DFT results

When O interstitial near the amorphous ZrO₂/amorphous Al₂O₃ interface (4.3 Å from interface 1 on the a-ZrO₂ side, q = +2: 1 O + 2 Zr neighbours, q = -2: 3 Zr neighbours) is calculated with TASK (remark: one site in one model; its depth differs with its charge; the same calculation in HSE06 missed its lab check), the U_eff (q = 0) is 1.57 eV and the U_eff (q = -1) is -1.09 eV. When an N vacancy near the interface of Si3N4 on GaN(1-100) (0.5 Å into the GaN from interface 2, at a site bonded to 3 Ga + 1 Si) is calculated with HSE (remark: one site in one model; this method missed its lab check), the U_eff (q = 0) is 0.03 eV, the U_eff (q = -1) is 1.77 eV and the U_eff (q = -2) is -0.15 eV. When an O vacancy near the interface of orthorhombic HfO₂(100) on amorphous SiO₂ (interface 1, 0.3 Å deep in orthorhombic HfO₂, 2 bonds to Hf and 1 to Si) is calculated with r²SCAN (remark: one site in one model; includes a wider rearrangement of the stack; the same calculation in HSE06 missed its lab check), the U_eff (q = +1) is -1.56 eV and the U_eff (q = 0) is 2.02 eV. We ran TASK on C_i near the SiO₂/4H-SiC(0001) and (000-1) interfaces (structure model 3) (depth 4.9 Å in the amorphous SiO₂ from interface 1 with the Si-face (0001) 4H-SiC, bonds to 1 O and 1 Si when charged +2, to 1 O and 2 Si when charged -1) (remark: one site in one model; includes a wider rearrangement of the stack; the same calculation in HSE06 missed its lab check) and found that its U_eff (q = 0) is 3.15 eV. We ran HISS on an In vacancy near the pseudomorphic In₀.₅Ga₀.₅As/InP(001) interface (In₀.₅Ga₀.₅As side of interface 1, depth 8.1 Å, 4 As first neighbours) (remark: one site in one model; the defect moves or rebonds away from this site; not converged with the cell's size; the same calculation in HSE06 missed its lab check) and found that its U_eff (q = +2) is -0.39 eV, its U_eff (q = +1) is 0.98 eV and its U_eff (q = 0) is -0.80 eV. We ran HISS on an In vacancy near the interface of Al2O3 on As-terminated In0.5Ga0.5As(001) (8.4 Å into the In0.5Ga0.5As from interface 2, the lower As-terminated (001) face of In0.5Ga0.5As against Al2O3, at a site bonded to 4 As) (remark: one site in one model; the defect moves or rebonds away from this site; a broken-symmetry spin state; the same calculation in HSE06 missed its lab check) and found that its U_eff (q = -1) is 0.36 eV. When a Ga-site vacancy close to the HfO₂/GaAs(110) interface (GaAs side of interface 2, 5.0 Å in, lower GaAs (110) face against HfO₂, 4 As first neighbours) is calculated with HSE (remark: one site in one model; a broken-symmetry spin state; this method missed its lab check), the U_eff (q = -2) is 0.34 eV. When an Al vacancy near the pseudomorphic Al₀.₂₅Ga₀.₇₅N/GaN(0001) interface (4.2 Å from interface 1 toward the Al₀.₂₅Ga₀.₇₅N interior, Ga-face ((0001)) GaN abutting Al₀.₂₅Ga₀.₇₅N, 4 N neighbour shell) is calculated with HISS (remark: one site in one model; the defect moves or rebonds away from this site; the same calculation in HSE06 missed its lab check), the U_eff (q = +3) is 1.00 eV. We ran r²SCAN on a vacant Al site near the interface of SiO₂ on both polar faces of Al₀.₂₅Ga₀.₇₅N (interface 1 (SiO₂ against metal-polar (0001) Al₀.₂₅Ga₀.₇₅N), 3.1 Å into Al₀.₂₅Ga₀.₇₅N, bonded to 4 N) (remark: one site in one model; the defect moves or rebonds away from this site; not converged with the cell's size; a broken-symmetry spin state; the same calculation in HSE06 missed its lab check) and found that its U_eff (q = +2) is -0.75 eV. When H_i in the interfacial region of GeO₂ on Ge(110) (0.9 Å inside a-GeO₂ from interface 2, O coordination number 1 (q = +1) and 1 (q = -1)) is calculated with r²SCAN (remark: one site in one model; includes a wider rearrangement of the stack; the H stays a proton, with its electrons on the stack's own atoms; the same calculation in HSE06 missed its lab check), the U_eff (q = 0) is -0.36 eV. We ran TASK on substitutional Cu on an Ga site near the amorphous Al₂O₃/amorphous InGa₃Zn₂O₈ interface (z = 0.4 Å into a-InGa₃Zn₂O₈ (z = 0 at interface 1), bonding neighbors: 4 O) (remark: one site in one model; includes a wider rearrangement of the stack) and found that its U_eff (q = 0) is 2.30 eV. When the Zr_Si defect near the orthorhombic Hf₀.₅Zr₀.₅O₂(100)/amorphous SiO₂ interface (z = 1.1 Å into a-SiO₂ (z = 0 at interface 1), bonding neighbors: 4 O) is calculated with r²SCAN (remark: one site in one model; the same calculation in HSE06 missed its lab check), the U_eff (q = 0) is 4.58 eV.